- Sc4Al3Cu (Im-3m): MACE-MPA-0 (machine-learned potential) (remark: doubtful: the cell and its end members may not have kept one structure) enthalpy of mixing ΔH_mix from the Pm-3m end members ScCu and ScAl 6.587 meV/atom